| Crystal | Space group | Case | Theory | Result | expt. |
|---|---|---|---|---|---|
| tetragonal GaIr2Os2Mn7 | I-4m2 | - | SCAN | energy of formation -0.27 eV/atom | - |
| triclinic Sc2Mg2Te5 | P-1 | - | r2SCAN+rVV10 | density 5.08 g/cm³; energy above competing phases 32 meV/atom; cohesive energy 3.96 eV/atom | - |
| Bi14Fe12O39 | C2 | - | r2SCAN+rVV10 | volume 14.3 Å³/atom | - |
| ε-ferric oxyhydroxide | - | - | r2SCAN+U | net moment 0.00 μB/atom | - |
| orthorhombic Al4Ni3Tc7V7B14 | Amm2 | - | DFT-PBEsol | energy of formation -0.66 eV/atom | - |
| Zn9Ti3V4N16 | P-4 | double counting: following, bands: pbesol, kelvin: 600 | PBEsol+DMFT at 600 K | magnetic ions' share of the states at the poorer edge of the gap by DMFT, taken as 0 if there is no gap or a wide band sets it 0.00 % | - |
| Fe5Si3 | I4/mcm | - | DFT-PBEsol | energy of formation -0.43 eV/atom | Fe5Si3 (P63/mcm): formation enthalpy = -245 kJ/mol (298 K) |
| YMgCu4 | F-43m | - | DFT-r2SCAN | net moment 0.00 μB/atom | - |
| hexagonal Ru5B2 | P-6m2 | - | DFT-r2SCAN | energy of formation -0.16 eV/atom | - |
| trigonal Mn6VZr4Si | P-3m1 | - | DFT-r2SCAN | largest atomic moment 3.19 μB; magnetisation 0.69 T; size of the spin polarisation at Fermi level 40 % | - |
| orthorhombic Ti3BO | Cmcm | - | DFT-r2SCAN | density 4.90 g/cm³; energy above competing phases 108 meV/atom; cohesive energy 6.06 eV/atom; states at Fermi level 0.51 per eV per atom | - |
| trigonal Cu2SrTe2 | P-3m1 | - | r2SCAN+rVV10 | volume 25.1 Å³/atom | - |